Ag4Al (No. 166) by WC => density of states N(E) averaged over approximately E_F ± 0.4 eV 0.290 states/eV per atom
Mg6GaSb (Pmm2), Bi substituting for Sb, 1 in 4 by GGA-PBE => density of states N(E) averaged over approximately E_F ± 0.4 eV 0.423 states/eV per atom
PtFeCo3Ni3 (No. 99), Cu substituting for Co (next to 4 Co, 4 Fe and 4 Ni), -1.5% equibiaxial strain parallel to (001), Cu doping level 8.33% by GGA-PBE => density of states N(E) averaged over approximately E_F ± 0.4 eV 1.097 states/eV per atom, spin polarization near the Fermi level -54.93 %, net μ_spin per cell 38.31 μB, highest spin magnetic moment among all atomic sites 2.746 μB
WN(10-10) (No. 186), 7.5 Å thick layer by GGA-PBE => density of states N(E) averaged over approximately E_F ± 0.4 eV 0.569 states/eV per atom
PdNiSi2 (No. 31), neutral Pd-on-Ni antisite defect, 32-atom supercell by GGA-PBE => density of states N(E) averaged over approximately E_F ± 0.4 eV 0.282 states/eV per atom
Ti3V2Si3 (No. 193) by GGA-PBE (remark: doubtful: the average over energy may be far from the value at the Fermi level itself, and can even change the other way) => density of states N(E) averaged over approximately E_F ± 0.4 eV 0.704 states/eV per atom
Ru5Rh (No. 25), Ag substituting for Rh, 12.5% Ag doping by r²SCAN => density of states N(E) averaged over approximately E_F ± 0.4 eV 0.866 states/eV per atom
Ru3Pt (No. 221) by GGA-PBE => density of states N(E) averaged over approximately E_F ± 0.4 eV 1.025 states/eV per atom
LaIrGe3 (I4mm), As substituting for Ge (5-fold site), 1 in 15 by r²SCAN => density of states N(E) averaged over approximately E_F ± 0.4 eV 0.297 states/eV per atom
Si2CGe (No. 115) by MS2 => density of states N(E) averaged over approximately E_F ± 0.4 eV 0.113 states/eV per atom
VW2N3 (No. 187), neutral W-on-vanadium antisite defect, 24-atom supercell by GGA-PBEsol => density of states N(E) averaged over approximately E_F ± 0.4 eV 0.472 states/eV per atom
ZrN (I4/mmm), Hf substituting for Zr, under +3% of biaxial strain in the (001) plane, 1 in 16 by GGA-PBEsol => density of states N(E) averaged over approximately E_F ± 0.4 eV 0.330 states/eV per atom
ZrTiSi4 (No. 11) by GGA-PBEsol => density of states N(E) averaged over approximately E_F ± 0.4 eV 0.285 states/eV per atom
WMoN2 (No. 31), O substituting for N (next to 5 Mo and 1 W), 12.5% O doping by GGA-PBEsol => density of states N(E) averaged over approximately E_F ± 0.4 eV 0.454 states/eV per atom
Cu3Se2 (No. 8), Zn substituting for Cu (7-fold site), 1 out of 18 by optB88-vdW => density of states N(E) averaged over approximately E_F ± 0.4 eV 0.531 states/eV per atom
RuPt (P4/mmm), Pd substituting for Pt, under -1.6% of biaxial strain in the (001) plane, 6.25% Pd by GGA-PBEsol => density of states N(E) averaged over approximately E_F ± 0.4 eV 1.299 states/eV per atom
CoSi2 (No. 166), Pt substituting for Co, 1-in-8 doping, with -1% equibiaxial strain parallel to (111) by LDA => density of states N(E) averaged over approximately E_F ± 0.4 eV 0.314 states/eV per atom
Sn2GeSi (P3m1), neutral Sn-on-Ge antisite (next to 1 Si and 3 Sn), 32-atom cell by r²SCAN => density of states N(E) averaged over approximately E_F ± 0.4 eV 0.110 states/eV per atom
ScVB4 (Pmmm), neutral B vacancy (site 1 of 2), 24-atom cell by LDA => density of states N(E) averaged over approximately E_F ± 0.4 eV 0.300 states/eV per atom
Ga3N2As (No. 156) by WC => density of states N(E) averaged over approximately E_F ± 0.4 eV 0.113 states/eV per atom
InAlNSb (No. 156), neutral vacant Al site, 36-atom supercell by r2SCAN+rVV10 => density of states N(E) averaged over approximately E_F ± 0.4 eV 0.194 states/eV per atom
BaCu3O4 (No. 65), neutral vacant Cu site (site 2 of 2), 32-atom supercell by WC => density of states N(E) averaged over approximately E_F ± 0.4 eV 0.369 states/eV per atom
CaZn2Sb2 (No. 164) by revPBE => density of states N(E) averaged over approximately E_F ± 0.4 eV 0.055 states/eV per atom
Mg2SnCdSe4 (No. 123), Cl substituting for Se (next to 4 Cd and 2 Mg), 12.5% Cl doping by GGA-PBE (remark: doubtful) => density of states N(E) averaged over approximately E_F ± 0.4 eV 0.168 states/eV per atom